Formula, Symmetry, Theory, Superconducting temperature by anisotropic Eliashberg theory [K]
SrAcTl2, Fm-3m, anisotropic Eliashberg theory in PBEsol, 2.2
PdIn2Te3, R-3m, anisotropic Eliashberg theory in PBEsol, 2.3
Nb4C3H, Pm-3m, anisotropic Eliashberg theory in PBEsol, 5.2
LiSn, P2/m, anisotropic Eliashberg theory in PBEsol, 0.9